Within r2SCAN, GaF₃ (Cmcm) is found to have an electron Frohlich coupling of 3.46, an electron polaron binding of 202 meV, an electron polaron mass of 1.1 m_e, a hole Frohlich coupling of 14.6 and a mean longitudinal polar phonon of 56 meV.

Y₂Te₄O₁₁ (C2/c) was studied in r2SCAN, where its vibrational free energy (50 K) equals 61 meV/atom, its vibrational free energy (100 K) equals 59 meV/atom, its vibrational free energy (200 K) equals 48 meV/atom, its vibrational free energy (298 K) equals 29 meV/atom, its vibrational free energy (600 K) equals -68 meV/atom and its vibrational free energy (1000 K) equals -251 meV/atom.